r²SCAN ΔSCF predicts that a complex of a Cl substitutional on Se and an In substitutional on Zn (Cl_{Se}–In_{Zn}) in zinc-blende ZnSe [F-43m] (charge 0, atom: Se with 3 Zn at 2.43 to 2.45 Å and 1 In at 2.72 Å, 2.7 Å from the defect) (remark: such values missed their lab check, which had only other elements) has a core-level Se 3d binding-energy shift (relative to the perfect crystal) of -0.25 eV, an initial-state part of the Se 3d shift (relative to the perfect crystal) of -0.16 eV and a final-state (screening) part of the Se 3d shift (relative to the perfect crystal) of -0.09 eV.